First-principles data

formula & symmetry & case & method & remark & minimum principal component of the elastic dipole tensor for q = 0 (positive = expansive) [eV] & middle principal value of the elastic dipole tensor Pij at q = 0 (positive = expands the crystal) [eV] & highest principal component of the elastic dipole tensor, P_max (charge state 0, positive for expansion of the host) [eV] \\
\hline
alpha-quartz SiO₂ & P3₂21, #154 & P_Si-Mg_Si complex, in its lowest form at each charge & HSEsol & the supercell may bias an open shell's anisotropy; not checked against measurements & -1.3 & -1.1 & 6.1 \\